Calculated properties

## HfN (hafnium(III) nitride) (space group Fm-3m), vacancy-mediated Sn diffusion, substituting for Hf, as a complex with a vacant Hf site
PBEsol on r²SCAN geometries results
remark: not checked against measurements; activation energies built on it missed their lab check
E_m (3D): 4.22 eV
energy of the highest solute–vacancy exchange transition state above the lowest-energy solute–vacancy pair: 1.65 eV

## hydrogen interstitial (H_i) in the vicinity of the monolayer WS2/a-HfO2 interface, 0.4 Å on the monolayer WS2 side of interface 1, bonded to 1 oxygen at charge +1 but to 1 hafnium at charge -1
HISS results
remark: one site in one model; one charge is only metastable; its depth differs with its charge; the same calculation in HSE06 missed its lab check
trap energy above the valence band of 1L WS2, +1/-1 transition: 2.47 eV

## zincblende gallium monophosphide (space group F-43m), Cd-vacancy pair (CdGa–VP), global-minimum configuration found for each charge state
DFT (r2SCAN) results
remark: not checked against measurements
lowest principal value of the defect elastic dipole, q = -1, Fermi energy at the valence-band maximum (expansion positive): -12.8 eV
P_2 (principal elastic dipole components ordered P_1 ≤ P_2 ≤ P_3, positive = expansive), q = -1, E_F = E_VBM: -7.8 eV
most positive principal value of the elastic dipole tensor for charge state -1, Fermi level pinned at the VBM (positive for an expansive defect): -0.1 eV

## Ge(100)-(2×1), with one H on each dimer atom, reaction Ge-H* + SiH2Cl2 → Ge-SiH2Cl* + HCl (ligand exchange on a hydrogen-ended surface), 1.28 nm² cell
r²SCAN+rVV10 results
remark: not checked against measurements
activation barrier from the adsorbed state: 1.67 eV
E_TS relative to separated reactants: 1.38 eV
E_a,rev (from adsorbed products): 1.10 eV
overall reaction barrier, maximum energy rise from any state to a subsequent state, including product desorption: 1.67 eV

## a free-standing (001) film of 6 cation layers cut from monoclinic (P21/c) ZrO2, 2×1 cell, bare, doped with 1 Al for Zr and 1 interstitial H per 54 Å² cell, dopants in the middle layers
r²SCAN+rVV10 results
remark: not checked against measurements
average bond-vector distortion on doping, cation layer 1 from the surface, two-face average: 0.06 Å
average bond-vector distortion on doping, cation layer 2 from the surface, two-face average: 0.10 Å
average bond-vector distortion on doping, cation layer 3 from the surface, two-face average: 0.14 Å

## Ru-site P at the coincidence interface of RuAl(110) on O-terminated α-quartz SiO2(0001), 1 solute per 1.26 nm², 10:6 surface unit cell match, twist angle 0°, SiO2 strain 1.1% and -1%
DFT (r2SCAN) results
remark: not checked against measurements; an idealized interface, with no sites tried inside the SiO2; the partner has distorted; may not be fully relaxed; the host has moments that may be an artifact; the interface was relaxed in a higher electronic state; the conductor would break within itself first; the fracture surfaces are metastable; the bare oxygen-rich face may have a lower form
substitutional-solute segregation energy to the RuAl fracture surface from bulk RuAl (negative for favorable segregation): -3.35 eV

## Al(C2H5)I2 adsorbed on Al/Cu-terminated θ-CuAl2 (101) slab
detailed balance with unit sticking on r²SCAN+rVV10//rev-vdW-DF2 results
remark: the same calculation in rev-vdW-DF2 missed its lab check on binding energies; some starts fell apart, so it may be short-lived
log10 of the thermal desorption rate constant k_des in s⁻¹ at 200 °C: -4.0
log10 of the thermal desorption rate constant k_des in s⁻¹ at 300 °C: -0.3
log10 of the thermal desorption rate constant k_des in s⁻¹ at 400 °C: 2.3

## monoclinic zirconium oxide (space group P21/c), F-F pair (FO–FO), charge +1, spin 1/2, on the O site with 3 Zr at a mean 2.09 Å and the O site with 3 Zr at a mean 2.09 Å, about C1 symmetry, nucleus: Zr with 5 O at 2.11 to 2.20 Å and 2 F at 2.21 Å, with the most spin
r²SCAN on HSE06 geometries results
spin-up minus spin-down electron count in the atom's Voronoi cell: 0.381 electrons

## N* on Si/Ti-terminated Ti5Si3(0001), N coverage 2.1 atoms/nm², lowest-energy site
RPBE on rescaled rev-vdW-DF2 geometries results
remark: the same calculation in rev-vdW-DF2 missed its lab check on pure metals
E_ad of N with μ_N = E(NH3) − (3/2) E(H2) (gas-phase molecules, negative if exothermic): -1.27 eV

## amorphous As2Se3, one CO2 molecule, at one cell's lowest site, centred 3.07 Å from the nearest atom of the undisturbed glass, closest contact O to Se 3.29 Å, at rest
r²SCAN+rVV10 results
remark: a learned potential made the glass
QTAIM charge of the molecule: -0.08 e
max. bond length (molecule): 1.171 Å
max. atomic displ. (host atoms): 0.34 Å
distortion energy of the glass matrix: 0.04 eV

## V2AlC (vanadium aluminium carbide) (space group P63/mmc), vacancy-mediated Y diffusion, substituting for Al, as a complex with a vacant Al site
DFT (r2SCAN) results
remark: this method missed its lab check; an upper bound; diffusion in real samples may be far faster
activation energy for diffusion including the vacancy formation energy relative to bulk aluminum: 3.48 eV

## α-AlF3(01-12) at its fivefold site, reaction Al(SCH3)3* → Al vacancy + Al(SCH3)3(g) at a top Al atom (originally bonded to 5 F), 1.92 nm² cell
HSE06-D3(BJ)//r²SCAN+rVV10 results
remark: not checked against measurements; a state may be metastable
energy required for desorption of the etch product: 3.77 eV

## wurtzite aluminium nitride (space group P63mc), Mg-Zr pair (MgAl–ZrAl), charge -1, spin 1/2, about Cs symmetry, nucleus: Mg with 4 N at 2.00 to 2.07 Å, part of the defect, 2.94 Å from the atom with the most spin
DD-PBE0 on HSE06 geometries results
remark: the isotropic part lacks core polarization
²⁵Mg isotropic hyperfine coupling constant: 0.09 MHz
axial component b of the ²⁵Mg hyperfine tensor (A_∥ = A_iso + 2b): 0.18 MHz

## the aqueous equilibrium [Pb(C2H7O7P2)(H2O)4]⁺ ⇌ [Pb(C2H6O7P2)(H2O)3] + H2O + H⁺, ligand, in any protonation state: 1-hydroxyethane-1,1-diphosphonate
LC-ωPBE-D3(BJ)/SMD//B3LYP-D4 with no outer waters and a literature proton hydration energy results
remark: the same calculation in ωB97M-V/SMD missed its lab check; the method's mean absolute error on like measurements is 4.1 log units
pK_a at 25 °C: -2.0

## amorphous InGaZnO4 of low density (4.75 g/cm³), O atom (neighbours Zn at 2.08 Å (which has 4 O), In at 2.08 Å (5 O), In at 2.12 Å (4 O), Ga at 2.12 Å (5 O)), defect-free, quenched sample 6, 1 eV broadening, energy scale calibrated to ZnO's measured peak
r²SCAN with a full core hole results
remark: such values missed their lab check; a learned potential made the glass
photon energy at which the O K-edge absorption cross section first reaches 0.25 Mb: 531.45 eV
O K-edge XAS centroid (528–548 eV): 538.46 eV
O K-edge XAS peak position (1st of 4 peaks): 535.5 eV
absorption peak position E_peak at the O K edge (peak 2 of 4): 538.0 eV
O K-edge photoabsorption peak location (no. 3 of 4): 543.1 eV
O K-edge XANES peak energy (peak 4 of 4): 546.4 eV

## the gas-phase silylation Mo(N(CH3)2)4 + SiH2Cl2 → Mo(N(CH3)2)3(SiHCl2) + HN(CH3)2
PW6B95-D3(BJ)//ωB97X-D3(BJ) results
remark: not checked against measurements; part of the path wasn't followed, so the barrier may be higher
298 K enthalpy of the transition structure for elementary step 2 of 2 on the singlet PES relative to infinitely separated reactants: 85.4 kJ mol⁻¹

## 2H-phase WS2 (P63/mmc) with 2.08% Se-for-S substitution (dopant concentration 7.7×10²⁰ cm⁻³), periodically doped bulk layered solid, neutral dopants, cell held at the pristine r2SCAN+rVV10 size and shape, no spin-orbit interaction
r²SCAN on r²SCAN+rVV10 geometries results
remark: not checked against measurements
energy shift of the top of the valence band on doping, with the cores of the host atoms lined up: -0.002 eV
Bloch spectral weight of the VB edge: 100 %
percentage contribution of selenium to the valence band maximum (VBM): 0.5 %
change in CBM energy due to doping, with the host atom cores as reference: -0.010 eV
spectral weight retained by the conduction band edge: 100 %
Se share of the CB edge: 1.3 %

## fluorinated monoclinic HfO2(-111) surface (18.3 F/nm²), C atom (bonded to 3 H and N; one of 8 alike) of intact adsorbed Sn(NMe2)4, 0.76 nm⁻² coverage
PBEsol ΔSCF on r²SCAN+rVV10 geometries results
remark: not checked against measurements; the surface is metastable, as it has a lower form; a bond of the surface opens
C 1s BE shift vs. C bonded to 3 H and N in Sn(NMe2)4(g): 1.51 eV

## ferroelectric Pca2_1 ZrO2(001) film sandwiched between W(110) electrodes under short-circuit conditions, 8 cation planes thick, bcc W strained to fit the film, abrupt single-domain model, polarization counted from cubic fluorite, with 1/2 F added for each outermost cation at its top interface, polarized toward the top interface, planes counted from the interface that the polarization points away from
r²SCAN+rVV10 results
remark: not checked against measurements
Fermi-level density of states of cation layer 7: 0.0069 per eV per cation
Fermi-level density of states of cation layer 8: 0.16 per eV per cation

## ordered AlSb0.125As0.875 (space group F-43m), Al-site B (BAl), site 16e of an ordered alloy, neighbours 3×As and 1×Sb, ⟨d⟩ = 2.49 Å
DFT (r2SCAN) results
net atomic charge of B from Bader analysis, defect charge state 0: 0.13 e

## ordered In0.5Ga0.5As, primary As recoil, CuAu-ordered ZB, first shell 2 Ga and 2 In, 144 atoms per supercell, 0 K, recoil direction roughly 3° from [-1-1-1], 2° off the closest bond, b = 0.1 Å from the In atom 2.6 Å downstream, single run, E_R = 11.9 eV
RPBE on r²SCAN geometries results
remark: not checked against measurements
E_stored (relaxed defect configuration): 4.04 eV

## α-quartz SiO2(0001) with 9.7 geminal silanols per nm², etch step (*O)2Si(OH)2 + HF(g) + HF(g) → (*O)2SiF(OH) + HF(g) + H2O(g) (HF replacing OH, with a second HF as the proton's relay), 1.44 nm² cell
transition-state theory on ωB97M-V//r²SCAN+rVV10 with a CCSD(T) cluster correction results
remark: r2SCAN+rVV10 missed its lab check on barriers
log10 of the rate coefficient in s⁻¹ for crossing the activation barrier from the adsorbed state, 25 °C: -3.8
log10 of the rate coefficient in s⁻¹ for crossing the activation barrier from the adsorbed state, 250 °C: 2.9
log10 of the rate coefficient in s⁻¹ for crossing the activation barrier from the adsorbed state, 600 °C: 6.4

## unfunctionalized NiAl(110), ordered monolayer of the carboxylic acid C13H23F3O2 (R-COOH → RCOO* + ½ H2, R = 12,12,12-trifluorododecyl)
BEEF-vdW on rev-vdW-DF2 geometries results
remark: this kind of calculation missed its lab check
SAM packing density with the lowest energy per adsorbate (2.89 vs 3.46 vs 4.33): 2.89 molecules/nm²

## GeTe (germanium(II) telluride) (space group R3m), polar rhombohedral structure, in compression along [0001], other stresses relaxed
DFT (r2SCAN) results
lowest normal-mode frequency of a small supercell at 4% compression strain (center-of-mass translations omitted, negative for an unstable mode): 1.66 THz
lowest normal-mode frequency of a small supercell at 6% compression strain (center-of-mass translations omitted, negative for an unstable mode): 1.54 THz

## ZrO2 in the tetragonal P42/nmc structure with Y replacing 12.5% of the cations, charge-balanced by vacancies on 3.12% of the O sites, 0% biaxial strain relative to the polar phase's (111) plane, lowest-energy orientation for this phase, one Zr28Y4O62 SQS cell
r²SCAN+rVV10 results
remark: this method missed its lab check; a more distorted form of the stress-free polar phase is lower
energy relative to the polar orthorhombic Pca2_1 film: -47.5 meV per formula unit

## bulk Fe2O3 crystal (space group R-3c), etch reaction 1/2 Fe2O3(s) + 3 CH3OH(g) → Fe(OCH3)3(g) + 1.5 H2O(g)
ωB97M-V//r²SCAN+rVV10 results
remark: only r2SCAN+rVV10 has a lab check's verdict
overall reaction energy per removed atom: 2.25 eV

## a-In-Zn-O (cation ratio In:Zn = 1:3), Zn atom (bonded to 4 O; 2.90 Å from the defect) at interstitial H (charge +1; as a hydroxyl; nearest metals Zn at 2.4 Å, Zn at 2.5 Å, In at 2.6 Å, In at 2.9 Å and Zn at 2.9 Å)
DFT (r2SCAN) results
remark: not checked against measurements; a learned potential made the glass; includes a lasting rearrangement of the glass; without the cell's charged background, about 0.2 eV higher per unit of positive charge; with the core hole its sign may differ
Zn 1s binding energy shift in the initial-state approximation, relative to the Zn mean in the pristine film: 0.15 eV
defect-induced initial-state shift in the Zn 1s binding energy of the same atom: 0.24 eV

## ordered Hf0.5Zr0.5O2 (space group Pc), Sc-Sc pair (ScHf–ScHf), ordered phase of the alloy, minimum-energy defect configuration at each q
DFT (r2SCAN) results
remark: the pair may not be bound; not checked against measurements
lowest principal value of the defect elastic dipole, q = -2, Fermi energy at the valence-band maximum (expansion positive): -1.4 eV
P_2 (principal elastic dipole components ordered P_1 ≤ P_2 ≤ P_3, positive = expansive), q = -2, E_F = E_VBM: 5.5 eV
most positive principal value of the elastic dipole tensor for charge state -2, Fermi level pinned at the VBM (positive for an expansive defect): 6.0 eV

## clean (11-20)-oriented GaN surface, reaction Si2H6(g) → SiH3* + SiH3* (dissociative adsorption; SiH3 goes to the N atom and SiH3 to the Ga atom) at two bonded surface atoms (bare Ga and bare N), slab area 1.14 nm² per cell
r²SCAN+rVV10 results
ZPE correction to ΔE_r, separated reactants → product: 0.06 eV

## bilayer of ZrSSe (Se-Zr-S from the bottom) on GaSe sliding from AbbA BaC to AbbA CbA stacking, stacking order: bottom → top, anions: uppercase, in-plane lattices: strained to match
r²SCAN+rVV10 results
remark: not checked against measurements
in-plane lattice parameter a: 3.742 Å
in-plane biaxial strain of the GaSe layer: -0.22 %
biaxial lattice strain of the ZrSSe layer (Se-Zr-S upward from the bottom): 0.25 %
magnitude of ΔV across a lone ZrSSe layer on this lattice: 0.076 V
shift in the vacuum electrostatic potential step, Δ(V_above − V_below): -58.8 mV
half the magnitude of the change in 2D out-of-plane polarization on switching: 0.260 pC/m

## a-Ga-Zn-O (cation ratio Ga:Zn = 2:1), Ga atom (with a share of the trapped electrons; neighbours O at 1.94, 1.94 and 2.23 Å; H at 1.76 Å; nearest metal Ga at 2.50 Å; 1.74 Å from the defect) at an O vacancy with one H 3.0 Å away (charge -1; as H on metal; the missing O was bonded to 2 Ga and 2 Zn; the metals nearest to the vacant site are Ga at 1.1 Å, Ga at 1.7 Å, Zn at 2.5 Å, Ga at 3.2 Å and Zn at 3.4 Å)
HSE06 ΔSCF on r²SCAN geometries results
remark: not checked against measurements; a learned potential made the glass; metals trap two of the electrons; includes a lasting rearrangement of the glass; without the cell's charged background, about 0.2 eV higher per unit of positive charge
XPS chemical shift ΔE_b of the Ga 2p level relative to its mean in the defect-free film: -0.45 eV

## amorphous In-Zn oxide (In:Zn = 1:5), In atom (bonded to 5 O; 3.05 Å from the defect) at an O vacancy holding two H (charge 0; as two H on metals; the missing O was bonded to 2 In and 2 Zn; nearest metals Zn at 1.9 Å, In at 2.2 Å, In at 2.5 Å, Zn at 2.7 Å and Zn at 3.6 Å)
LAK on r²SCAN geometries results
remark: such values missed their lab check, which had only other elements; a learned potential made the glass
¹¹⁵In NMR quadrupolar coupling parameter C_Q: 345 MHz